Compound, Space group, System, Theory, Result
NiCuF6, R-3, "(11-20) surface, 4.9 Å film", r2SCAN, net magnetic moment μ 0.38 μB/atom
Ag5ZnSb, P4/mmm, -, LDA, mean density of states in a window of roughly ±0.4 eV centred on EF 0.350 states/eV per atom